Simulation summary

crystal  symmetry  functional  hole eff. mass (directional harmonic avg.) [m_0]
AlK₂O₂F  P3̄m1  DFT (LDA)  4.259